{"compound": "CsPbBr3", "space_group": "Pm-3m", "system": "on the lattice of CsHgBr3", "method": "DFT-r2SCAN", "mean electron effective mass [electron masses]": 0.15}